Relaxed structures from a DFT study of S on As's site next to a vacancy of Ga in GaAs (F-43m)

They can include metastable forms and reference structures, such as a clean host or a free molecule. Learned potentials proposed many of the starting structures, and made any amorphous part.

A periodic cell (As107Ga107S, charge -2), relaxed in HSE06:
215
Lattice="0 0 -17.0037 17.0042 0 0 0 -17.0043 0" pbc="T T T"
Ga 5.678 -17.002 -17.002
As 1.429 -15.585 -15.585
As 7.091 -15.584 -15.584
As 12.76 -15.598 -15.598
As 9.923 -12.755 -15.589
As 15.588 -12.76 -15.596
As 4.253 -12.746 -15.585
As 1.414 -9.91 -15.595
As 7.081 -9.914 -15.59
As 12.754 -9.92 -15.591
As 4.238 -7.076 -15.6
As 9.917 -7.083 -15.591
As 15.593 -7.072 -15.602
As 1.382 -4.235 -15.645
As 7.076 -4.249 -15.597
As 12.761 -4.244 -15.598
As 4.252 -1.405 -15.586
As 9.925 -1.418 -15.593
As 15.6 -1.448 -15.643
Ga 2.836 -17.002 -14.16
Ga 5.668 -14.169 -14.17
Ga 11.346 -14.178 -14.177
Ga 17.002 -14.172 -14.172
Ga 2.827 -11.328 -14.176
Ga 8.502 -11.335 -14.174
Ga 14.172 -11.339 -14.176
Ga 5.658 -8.49 -14.18
Ga 11.337 -8.501 -14.173
Ga 16.995 -8.49 -14.183
Ga 8.498 -5.665 -14.177
Ga 14.168 -5.67 -14.186
Ga 2.813 -5.636 -14.21
Ga 0.002 -2.83 -14.19
Ga 5.665 -2.835 -14.173
Ga 11.346 -2.841 -14.18
Ga 8.509 -0.005 -14.173
Ga 14.2 -0.018 -14.208
As 9.924 -15.59 -12.754
As 15.588 -15.596 -12.76
As 1.417 -12.753 -12.755
As 7.086 -12.752 -12.752
As 12.756 -12.756 -12.755
As 4.248 -9.914 -12.757
As 9.919 -9.919 -12.754
As 15.589 -9.918 -12.757
As 1.415 -7.07 -12.771
As 7.081 -7.083 -12.757
As 12.753 -7.084 -12.754
As 4.241 -4.249 -12.762
As 9.919 -4.25 -12.756
As 15.588 -4.25 -12.764
As 1.414 -1.419 -12.753
As 7.084 -1.417 -12.754
As 12.768 -1.418 -12.769
As 4.254 -15.584 -12.747
Ga 2.828 -14.174 -11.329
Ga 8.503 -14.174 -11.335
Ga 14.173 -14.177 -11.337
Ga 5.664 -11.335 -11.336
Ga 11.339 -11.337 -11.336
Ga 17.002 -11.336 -11.335
Ga 2.828 -8.492 -11.344
Ga 8.501 -8.5 -11.337
Ga 14.173 -8.499 -11.335
Ga 0 -5.662 -11.338
Ga 5.662 -5.665 -11.34
Ga 11.34 -5.665 -11.335
Ga 2.828 -2.837 -11.331
Ga 8.504 -2.835 -11.334
Ga 14.177 -2.834 -11.336
Ga 5.665 -0.006 -11.329
Ga 11.347 -0.006 -11.341
Ga 17.001 -0.006 -11.33
As 1.416 -15.593 -9.913
As 7.084 -15.59 -9.914
As 12.757 -15.593 -9.918
As 4.249 -12.756 -9.916
As 9.92 -12.755 -9.918
As 15.59 -12.758 -9.917
As 1.415 -9.917 -9.918
As 7.084 -9.919 -9.92
As 12.754 -9.919 -9.918
As 4.247 -7.083 -9.921
As 9.92 -7.084 -9.919
As 15.587 -7.081 -9.917
As 1.413 -4.25 -9.912
As 12.758 -4.251 -9.916
As 7.082 -4.25 -9.919
As 4.245 -1.418 -9.913
As 9.923 -1.419 -9.915
As 15.589 -1.422 -9.911
Ga 5.66 -14.179 -8.492
Ga 11.339 -14.175 -8.5
Ga 16.997 -14.185 -8.489
Ga 2.828 -11.343 -8.493
Ga 8.502 -11.337 -8.5
Ga 14.174 -11.337 -8.497
Ga 0.005 -8.49 -8.491
Ga 5.665 -8.501 -8.502
Ga 11.343 -8.496 -8.495
Ga 2.832 -5.67 -8.49
Ga 8.504 -5.665 -8.498
Ga 14.189 -5.65 -8.479
Ga 5.657 -2.841 -8.492
Ga 11.35 -2.83 -8.488
Ga 17.001 -2.839 -8.47
Ga 2.809 -0.025 -8.478
Ga 8.497 -0.006 -8.491
Ga 14.17 -0.005 -8.486
As 4.24 -15.598 -7.079
As 9.921 -15.593 -7.082
As 15.598 -15.605 -7.07
As 1.416 -12.769 -7.071
As 7.083 -12.756 -7.083
As 12.756 -12.756 -7.083
As 4.247 -9.92 -7.084
As 9.92 -9.919 -7.084
As 15.587 -9.915 -7.081
As 1.404 -7.069 -7.071
As 7.084 -7.084 -7.085
As 12.757 -7.081 -7.081
As 9.922 -4.251 -7.08
As 4.239 -4.244 -7.077
As 15.59 -4.249 -7.052
As 1.409 -1.427 -7.052
As 7.069 -1.418 -7.07
As 12.773 -1.433 -7.066
Ga 8.501 -14.177 -5.665
Ga 14.17 -14.189 -5.668
Ga 0 -11.337 -5.662
Ga 5.662 -11.339 -5.666
Ga 11.341 -11.337 -5.664
Ga 2.831 -8.488 -5.671
Ga 8.503 -8.499 -5.665
Ga 5.652 -5.67 -5.671
Ga 8.502 -2.834 -5.661
Ga 11.353 -0.005 -5.668
Ga 2.816 -14.208 -5.638
Ga 14.189 -8.479 -5.649
Ga 0.078 -5.59 -5.59
Ga 11.359 -5.65 -5.649
Ga 2.738 -2.941 -5.605
Ga 14.253 -2.762 -5.585
Ga 16.9 -0.105 -5.598
Ga 5.63 -0.018 -5.637
As 7.078 -15.596 -4.25
As 4.242 -12.76 -4.25
As 15.588 -12.763 -4.25
As 1.412 -9.91 -4.251
As 12.757 -9.915 -4.251
As 9.921 -7.081 -4.252
As 7.074 -4.25 -4.251
As 1.386 -15.642 -4.238
As 12.768 -15.604 -4.241
As 9.921 -12.758 -4.249
As 7.081 -9.918 -4.25
As 4.236 -7.072 -4.245
As 15.589 -7.049 -4.249
As 12.786 -4.249 -4.248
As 4.195 -1.447 -4.238
As 9.927 -1.422 -4.25
As 1.234 -4.074 -4.088
As 15.765 -1.608 -4.073
Ga 2.731 -5.598 -2.946
Ga 14.241 -0.106 -2.938
Ga 0.002 -14.19 -2.832
Ga 5.666 -14.172 -2.836
Ga 11.349 -14.185 -2.842
Ga 2.827 -11.33 -2.838
Ga 8.503 -11.336 -2.837
Ga 14.176 -11.337 -2.834
Ga 5.654 -8.49 -2.843
Ga 11.347 -8.491 -2.829
Ga 16.999 -8.469 -2.839
Ga 8.5 -5.662 -2.834
Ga 14.248 -5.59 -2.756
Ga 5.648 -2.83 -2.832
Ga 11.368 -2.839 -2.837
Ga 2.814 -0.019 -2.781
Ga 8.508 -0.006 -2.837
As 15.75 -4.075 -1.599
As 4.193 -4.236 -1.452
As 4.253 -15.585 -1.406
As 9.926 -15.593 -1.418
As 15.6 -15.641 -1.449
As 1.414 -12.752 -1.421
As 7.083 -12.753 -1.417
As 12.767 -12.769 -1.418
As 4.242 -9.91 -1.42
As 9.92 -9.917 -1.419
As 15.587 -9.91 -1.422
As 7.067 -7.07 -1.419
As 12.767 -7.069 -1.43
As 1.403 -7.046 -1.431
As 9.926 -4.25 -1.422
S 1.477 -1.353 -1.357
As 7.085 -1.419 -1.42
As 12.786 -1.427 -1.426
Ga 16.893 -5.598 -0.103
Ga 14.232 -2.941 -0.096
Ga 2.836 -14.16 0.001
Ga 8.509 -14.174 -0.006
Ga 14.2 -14.208 -0.018
Ga 5.663 -11.328 -0.007
Ga 11.345 -11.342 -0.006
Ga 17 -11.33 -0.007
Ga 2.805 -8.474 -0.029
Ga 8.494 -8.492 -0.006
Ga 14.168 -8.488 -0.003
Ga 11.348 -5.67 -0.003
Ga 5.628 -5.636 -0.021
Ga 2.813 -2.779 -0.022
Ga 8.507 -2.837 -0.006
Ga 0.053 -0.018 -0.02
Ga 11.36 -0.025 -0.025

A periodic cell (As107Ga107S, net moment 2 μB), relaxed in HSE06:
215
Lattice="0 0 -17.0037 17.0042 0 0 0 -17.0043 0" pbc="T T T"
Ga 2.832 -8.498 -17.002
Ga 14.181 -2.837 -17
Ga 0.008 -5.66 -16.925
As 4.179 -1.459 -15.719
As 1.421 -15.588 -15.596
As 7.076 -15.593 -15.596
As 12.773 -15.605 -15.588
As 4.252 -12.751 -15.591
As 9.917 -12.757 -15.588
As 15.591 -12.756 -15.588
As 1.416 -9.919 -15.586
As 7.07 -9.902 -15.587
As 12.751 -9.92 -15.584
As 9.914 -7.079 -15.589
As 15.577 -7.097 -15.561
As 4.215 -7.043 -15.596
As 12.755 -4.251 -15.586
As 7.077 -4.242 -15.596
As 15.64 -1.451 -15.603
As 9.919 -1.417 -15.592
S 1.368 -4.312 -15.526
Ga 0.005 -14.176 -14.177
Ga 5.664 -14.176 -14.179
Ga 11.343 -14.183 -14.177
Ga 2.835 -11.338 -14.173
Ga 8.493 -11.333 -14.176
Ga 14.166 -11.346 -14.171
Ga 5.644 -8.474 -14.177
Ga 11.326 -8.505 -14.171
Ga 16.995 -8.523 -14.158
Ga 2.755 -5.666 -14.171
Ga 8.493 -5.66 -14.178
Ga 14.151 -5.679 -14.159
Ga 0.008 -2.913 -14.178
Ga 5.61 -2.816 -14.243
Ga 11.335 -2.834 -14.174
Ga 2.843 -0.036 -14.232
Ga 8.492 -0.005 -14.18
Ga 14.205 -0.028 -14.181
As 4.247 -15.609 -12.778
As 9.916 -15.595 -12.76
As 15.595 -15.595 -12.76
As 1.418 -12.757 -12.757
As 7.08 -12.756 -12.759
As 12.751 -12.763 -12.753
As 4.247 -9.913 -12.759
As 9.911 -9.921 -12.753
As 7.078 -7.078 -12.76
As 4.215 -4.242 -12.795
As 9.915 -4.249 -12.759
As 1.427 -1.451 -12.795
As 7.055 -1.423 -12.785
As 12.762 -1.422 -12.762
As 15.578 -9.934 -12.744
As 1.392 -7.101 -12.738
As 12.739 -7.094 -12.744
As 15.578 -4.277 -12.742
Ga 2.831 -14.185 -11.35
Ga 5.644 -5.66 -11.364
Ga 8.485 -2.833 -11.355
Ga 0.007 -0.026 -11.363
Ga 8.503 -14.172 -11.343
Ga 14.174 -14.181 -11.338
Ga 0.001 -11.347 -11.331
Ga 5.665 -11.334 -11.343
Ga 11.334 -11.34 -11.338
Ga 2.834 -8.507 -11.331
Ga 8.494 -8.499 -11.339
Ga 14.165 -8.508 -11.33
Ga 11.326 -5.667 -11.333
Ga 16.995 -5.68 -11.315
Ga 2.832 -2.836 -11.341
Ga 14.17 -2.835 -11.335
Ga 5.665 -0.004 -11.349
Ga 11.341 -0.005 -11.344
As 1.416 -15.604 -9.935
As 7.085 -15.59 -9.928
As 12.755 -15.594 -9.92
As 4.248 -12.757 -9.93
As 9.918 -12.756 -9.921
As 15.588 -12.763 -9.916
As 1.415 -9.923 -9.915
As 7.081 -9.918 -9.92
As 12.749 -9.924 -9.914
As 4.247 -7.079 -9.925
As 9.911 -7.085 -9.917
As 15.578 -7.094 -9.904
As 1.416 -4.252 -9.919
As 7.07 -4.251 -9.937
As 12.751 -4.254 -9.918
As 4.25 -1.418 -9.926
As 9.917 -1.422 -9.932
As 15.593 -1.422 -9.925
Ga 0.005 -14.183 -8.503
Ga 5.669 -14.168 -8.51
Ga 11.34 -14.172 -8.504
Ga 2.833 -11.341 -8.498
Ga 8.502 -11.334 -8.504
Ga 14.173 -11.34 -8.498
Ga 0.001 -8.507 -8.491
Ga 5.665 -8.495 -8.504
Ga 11.334 -8.5 -8.498
Ga 2.835 -5.665 -8.501
Ga 8.493 -5.662 -8.506
Ga 14.166 -5.667 -8.492
Ga 0.005 -2.833 -8.499
Ga 5.668 -2.832 -8.507
Ga 11.338 -2.831 -8.499
Ga 2.835 -0.003 -8.505
Ga 8.508 0 -8.51
Ga 14.178 -0.004 -8.502
As 4.253 -15.583 -7.094
As 9.926 -15.589 -7.088
As 15.594 -15.596 -7.079
As 1.418 -12.76 -7.078
As 12.756 -12.756 -7.082
As 7.086 -12.75 -7.089
As 4.249 -9.908 -7.082
As 9.918 -9.918 -7.083
As 15.588 -9.922 -7.075
As 1.418 -7.081 -7.082
As 7.08 -7.079 -7.082
As 12.751 -7.085 -7.076
As 9.917 -4.25 -7.081
As 4.252 -4.247 -7.088
As 15.591 -4.249 -7.082
As 1.421 -1.417 -7.084
As 7.089 -1.414 -7.094
As 12.77 -1.424 -7.077
Ga 5.674 -16.997 -5.678
Ga 2.839 -14.179 -5.659
Ga 8.509 -14.167 -5.672
Ga 14.178 -14.173 -5.665
Ga 0.005 -11.335 -5.656
Ga 5.669 -11.329 -5.67
Ga 11.34 -11.334 -5.666
Ga 2.831 -8.488 -5.653
Ga 8.503 -8.495 -5.666
Ga 14.173 -8.5 -5.658
Ga 0.004 -5.661 -5.662
Ga 5.664 -5.659 -5.662
Ga 11.343 -5.661 -5.655
Ga 2.845 -2.826 -5.663
Ga 8.501 -2.826 -5.665
Ga 0.009 -0.006 -5.653
Ga 11.35 0 -5.67
Ga 14.197 -2.832 -5.643
As 7.092 -15.58 -4.259
As 4.253 -12.744 -4.255
As 1.421 -4.241 -4.25
As 4.258 -1.394 -4.263
As 9.929 -1.414 -4.254
As 1.43 -15.601 -4.237
As 12.768 -15.593 -4.246
As 9.926 -12.751 -4.25
As 15.594 -12.759 -4.243
As 1.416 -9.904 -4.235
As 7.085 -9.91 -4.249
As 12.755 -9.918 -4.244
As 4.247 -7.06 -4.23
As 9.916 -7.078 -4.244
As 15.595 -7.078 -4.243
As 12.773 -4.25 -4.233
As 7.077 -4.242 -4.245
As 15.632 -1.431 -4.211
Ga 8.513 -16.996 -2.842
Ga 0.009 -14.185 -2.829
Ga 5.674 -14.16 -2.842
Ga 11.35 -14.169 -2.834
Ga 2.835 -11.334 -2.832
Ga 8.509 -11.328 -2.834
Ga 14.178 -11.337 -2.83
Ga 0.007 -8.475 -2.809
Ga 5.665 -8.49 -2.83
Ga 11.341 -8.494 -2.83
Ga 8.493 -5.658 -2.829
Ga 14.205 -5.657 -2.806
Ga 2.841 -5.608 -2.8
Ga 0.103 -2.802 -2.758
Ga 5.649 -2.812 -2.828
Ga 11.343 -2.832 -2.831
Ga 2.819 -0.04 -2.794
Ga 14.195 -0.006 -2.828
As 4.258 -15.576 -1.439
As 9.929 -15.584 -1.42
As 15.632 -15.627 -1.403
As 1.421 -12.754 -1.417
As 12.77 -12.762 -1.41
As 7.09 -12.745 -1.42
As 4.25 -9.913 -1.416
As 9.917 -9.907 -1.412
As 15.593 -9.914 -1.412
As 7.056 -7.054 -1.411
As 12.762 -7.076 -1.412
As 1.427 -7.044 -1.383
As 9.919 -4.246 -1.417
As 15.639 -4.236 -1.383
As 4.185 -4.125 -1.38
As 7.093 -1.401 -1.432
As 12.765 -1.419 -1.415
As 1.637 -1.55 -1.284
Ga 2.845 -14.176 -0.008
Ga 8.501 -14.174 -0.008
Ga 14.197 -14.195 -0.002
Ga 0.005 -11.339 -0.001
Ga 5.669 -11.332 -0.002
Ga 11.338 -11.34 -0.003
Ga 8.486 -8.484 -0.001
Ga 14.17 -8.504 0.001
Ga 11.335 -5.664 0
Ga 5.612 -5.597 -0.016
Ga 8.495 -2.825 -0.01
Ga 0.104 -0.075 -0.033
Ga 5.647 -0.007 -0.019
Ga 11.343 -0.003 -0.002

A periodic cell (As107Ga107S, net moment 2 μB), relaxed in HSE06:
215
Lattice="0 0 -17.0037 17.0042 0 0 0 -17.0043 0" pbc="T T T"
Ga 5.69 -16.993 -16.992
Ga 2.845 -14.15 -16.993
As 1.444 -15.576 -15.575
As 7.101 -15.577 -15.578
As 12.761 -15.594 -15.594
As 15.592 -12.761 -15.596
As 4.26 -12.738 -15.578
As 9.929 -12.75 -15.587
As 1.416 -9.914 -15.593
As 7.088 -9.91 -15.587
As 12.761 -9.915 -15.594
As 4.244 -7.077 -15.594
As 9.922 -7.079 -15.593
As 15.594 -7.055 -15.618
As 1.409 -4.214 -15.628
As 7.079 -4.246 -15.593
As 12.774 -4.246 -15.611
As 4.267 -1.39 -15.571
As 9.923 -1.417 -15.591
As 15.622 -1.425 -15.628
Ga 0.001 -14.169 -14.168
Ga 5.674 -14.164 -14.164
Ga 11.347 -14.173 -14.172
Ga 2.833 -11.325 -14.167
Ga 8.506 -11.333 -14.171
Ga 14.175 -11.34 -14.178
Ga -0.001 -8.485 -14.188
Ga 5.666 -8.493 -14.172
Ga 11.338 -8.502 -14.177
Ga 8.5 -5.664 -14.177
Ga 14.174 -5.664 -14.182
Ga 2.827 -5.643 -14.197
Ga 0.002 -2.831 -14.174
Ga 5.673 -2.833 -14.165
Ga 11.351 -2.83 -14.184
Ga 8.513 0 -14.165
Ga 14.196 -0.006 -14.197
Ga 2.846 -16.993 -14.148
As 15.592 -15.592 -12.758
As 12.76 -12.754 -12.754
As 1.42 -12.75 -12.752
As 4.251 -9.91 -12.751
As 9.922 -9.917 -12.754
As 15.593 -9.916 -12.765
As 1.417 -7.069 -12.77
As 7.084 -7.079 -12.754
As 12.756 -7.084 -12.762
As 4.245 -4.246 -12.759
As 9.923 -4.247 -12.764
As 15.589 -4.249 -12.759
As 1.418 -1.415 -12.753
As 12.77 -1.415 -12.768
As 4.26 -15.577 -12.738
As 9.929 -15.587 -12.75
As 7.09 -12.748 -12.748
As 7.089 -1.414 -12.749
Ga 2.833 -14.165 -11.326
Ga 8.506 -14.172 -11.332
Ga 14.175 -14.177 -11.335
Ga 5.667 -11.333 -11.332
Ga 11.338 -11.339 -11.338
Ga 17.002 -11.337 -11.332
Ga 2.829 -8.492 -11.339
Ga 8.5 -8.501 -11.338
Ga 14.171 -8.507 -11.344
Ga -0.001 -5.667 -11.341
Ga 5.662 -5.664 -11.338
Ga 11.334 -5.668 -11.343
Ga 2.832 -2.834 -11.334
Ga 8.507 -2.832 -11.331
Ga 14.173 -2.834 -11.338
Ga 0 -0.004 -11.333
Ga 5.673 0 -11.325
Ga 11.349 -0.004 -11.337
As 1.416 -15.589 -9.916
As 7.089 -15.587 -9.909
As 12.762 -15.593 -9.913
As 9.922 -12.755 -9.916
As 15.594 -12.769 -9.91
As 4.251 -12.75 -9.909
As 1.416 -9.916 -9.915
As 7.084 -9.917 -9.916
As 12.755 -9.924 -9.922
As 4.245 -7.079 -9.916
As 9.916 -7.085 -9.922
As 15.584 -7.088 -9.927
As 1.413 -4.251 -9.921
As 12.749 -4.252 -9.928
As 7.074 -4.247 -9.916
As 4.247 -1.417 -9.915
As 9.926 -1.418 -9.912
As 15.587 -1.42 -9.918
Ga 5.666 -14.172 -8.491
Ga 11.339 -14.177 -8.499
Ga 17.002 -14.196 -8.477
Ga 2.828 -11.342 -8.489
Ga 8.501 -11.339 -8.5
Ga 14.17 -11.349 -8.503
Ga 5.662 -8.502 -8.5
Ga 11.333 -8.508 -8.506
Ga 16.996 -8.5 -8.499
Ga 2.825 -5.663 -8.496
Ga 8.495 -5.668 -8.504
Ga 14.163 -5.673 -8.512
Ga 5.654 -2.83 -8.487
Ga 11.346 -2.838 -8.493
Ga 16.997 -2.844 -8.496
Ga 2.827 -0.003 -8.496
Ga 8.501 -0.004 -8.489
Ga 14.176 -0.008 -8.487
As 4.244 -15.594 -7.077
As 9.925 -15.593 -7.076
As 1.417 -12.772 -7.067
As 7.084 -12.754 -7.078
As 12.759 -12.767 -7.08
As 4.244 -9.915 -7.077
As 9.917 -9.924 -7.083
As 15.585 -9.928 -7.088
As 1.408 -7.076 -7.079
As 7.076 -7.084 -7.082
As 12.746 -7.091 -7.092
As 9.911 -4.252 -7.089
As 15.565 -4.257 -7.097
As 4.226 -4.245 -7.064
As 1.407 -1.419 -7.084
As 7.07 -1.415 -7.068
As 12.768 -1.429 -7.071
As 15.602 -15.631 -7.045
Ga 8.503 -14.177 -5.664
Ga 14.176 -14.194 -5.662
Ga 5.66 -11.34 -5.663
Ga 11.335 -11.349 -5.668
Ga 17.002 -11.342 -5.664
Ga 2.824 -8.491 -5.663
Ga 8.494 -8.507 -5.668
Ga 14.162 -8.512 -5.676
Ga 5.656 -5.664 -5.664
Ga 11.327 -5.673 -5.676
Ga 16.983 -5.648 -5.663
Ga 8.5 -2.834 -5.665
Ga 11.351 -0.008 -5.662
Ga 2.823 -14.204 -5.64
Ga 2.773 -2.841 -5.634
Ga 14.212 -2.816 -5.627
Ga 16.971 -0.103 -5.592
Ga 5.641 -0.006 -5.642
As 1.412 -9.918 -4.251
As 12.75 -9.928 -4.254
As 9.911 -7.088 -4.254
As 15.572 -7.092 -4.267
As 12.742 -4.256 -4.274
As 9.921 -1.42 -4.251
As 1.401 -15.639 -4.217
As 7.08 -15.592 -4.246
As 12.794 -15.631 -4.237
As 4.242 -12.761 -4.246
As 9.928 -12.769 -4.244
As 15.589 -12.764 -4.249
As 7.073 -9.916 -4.246
As 4.22 -7.054 -4.244
As 1.289 -4.182 -4.213
As 7.079 -4.249 -4.25
As 4.209 -1.426 -4.217
As 15.723 -1.638 -4.116
Ga 2.763 -5.61 -2.85
Ga 14.175 -5.648 -2.856
Ga 14.247 -0.104 -2.868
Ga 0.004 -14.18 -2.831
Ga 5.67 -14.169 -2.833
Ga 11.362 -14.196 -2.836
Ga 2.83 -11.334 -2.834
Ga 8.506 -11.337 -2.837
Ga 14.174 -11.343 -2.836
Ga 5.649 -8.484 -2.835
Ga 11.339 -8.5 -2.842
Ga 16.995 -8.494 -2.843
Ga 8.498 -5.667 -2.836
Ga 5.664 -2.831 -2.832
Ga 11.342 -2.844 -2.841
Ga 2.826 -0.007 -2.755
Ga 8.505 -0.004 -2.835
As 15.623 -4.185 -1.541
As 4.263 -15.577 -1.391
As 9.922 -15.59 -1.419
As 15.622 -15.639 -1.433
As 1.418 -12.754 -1.417
As 12.771 -12.772 -1.418
As 7.086 -12.75 -1.414
As 4.246 -9.914 -1.419
As 9.923 -9.916 -1.418
As 15.587 -9.918 -1.422
As 1.408 -7.076 -1.426
As 7.068 -7.069 -1.417
As 12.759 -7.076 -1.427
As 9.917 -4.251 -1.421
As 4.209 -4.214 -1.426
S 1.478 -1.367 -1.356
As 7.085 -1.415 -1.416
As 12.754 -1.419 -1.427
Ga 16.989 -5.611 -0.07
Ga 14.204 -2.84 -0.06
Ga 8.513 -14.165 -0.002
Ga 14.198 -14.204 -0.012
Ga 0 -11.334 -0.004
Ga 5.671 -11.325 -0.001
Ga 11.35 -11.342 -0.007
Ga 2.827 -8.493 -0.008
Ga 8.499 -8.492 -0.006
Ga 14.175 -8.492 -0.01
Ga 11.342 -5.663 -0.009
Ga 5.64 -5.643 -0.007
Ga 2.833 -2.753 -0.001
Ga 8.504 -2.834 -0.003
Ga 0.079 -0.007 -0.009
Ga 11.342 -0.003 -0.008
